Calculated properties

## AlB2-type WB2 (space group P6/mmm)
PET-OMAD-S (machine-learned potential) results
c44: 130.3 GPa

## C7Si6Sn (space group #160)
SevenNet-0+D3(BJ) (machine-learned potential) results
c44: 94.60 GPa
Poisson's ratio from the Hill-averaged bulk and shear moduli: 0.270
empirical Vickers hardness estimate: 15.88 GPa
isotropic aggregate V_P: 9.162 km/s
transverse acoustic velocity v_T in polycrystalline form: 5.141 km/s
Debye temperature from elastic constants: 764.3 K